DFT results

FeGaO$_4$ [No. 14] | PBEsol+DMFT (remark: not the ground state) | maximum long-time d-shell magnetic moment in the paramagnetic phase: 2.848 Bohr magnetons | instantaneous d-shell moment (maximum over sites): 3.116 Bohr magnetons